DFT results

Task: estimate the r2SCAN meta-GGA result for Mg8Ag2Sn in No. 12.
Answer: ΔH_f -0.06 eV per atom

Q: What does HSE06 hybrid DFT give for Ba4P3 in No. 55?
A: The theoretical direct gap E_g^dir is 1.49 eV and the theoretical E_gap with SO coupling is 1.36 eV.

Task: estimate the HSE06 hybrid DFT result for LiTiF5 in No. 71.
Answer: theoretical energy gap 6.11 eV

Task: estimate the r2SCAN meta-GGA result for Fr2RbAmF6 in No. 166.
Answer: n(F 2p) per atom summed over filled states 5.7 and centroid of the occupied F 2p PDOS (E_VBM = 0) -4.74 eV

Q: What does r2SCAN meta-GGA give for Ta3Pt4 in I4/mmm?
A: The optical dielectric constant (real part, 633 nm) is 11 and the imaginary dielectric function ε_2(633 nm) is 17.

Task: estimate the r2SCAN meta-GGA result for Cr2MnFe in No. 216.
Answer: Mn magnetic moment 3.39 μB and Fe magnetic moment -0.14 μB

Q: What does r2SCAN+U give for Na2UF6 in Immm?
A: The B/G ratio is 2.09, the P-wave velocity V_P is 3.99 km/s, the transverse elastic wave velocity v_t is 2.16 km/s, the average elastic wave velocity v_m is 2.41 km/s, the T_D is 298 K and the theoretical minimum κ_L is 0.80 W m-1 K-1.

Task: estimate the r2SCAN meta-GGA result for Sc6IrAl5 in No. 65.
Answer: ΔH_f -0.58 eV per atom

Q: What does r2SCAN meta-GGA give for ZrTaNb2 in No. 123?
A: The unscreened plasma energy of the conduction electrons is 6.86 eV, the smallest principal Drude plasma energy ħω_p is 5.89 eV, the lowest plasmon energy ħω_pl is 13.07 eV, the −ε′/ε″ (633 nm) is 0.67, the solar absorptance at zero transmittance is 32 % and the luminous transmittance T_lum for a 10 nm thin film is 32 %.

Task: estimate the r2SCAN+rVV10 result for C10H12Cl2CuO6 in No. 15.
Answer: theoretical energy gap 0.93 eV

Task: estimate the r2SCAN+rVV10 result for C9H17B9FeO2 in No. 2.
Answer: V/N 9.2 A^3/atom

Q: What does r2SCAN meta-GGA give for AgAu8Ga6 in No. 148?
A: The theoretical energy gap is 0.00 eV.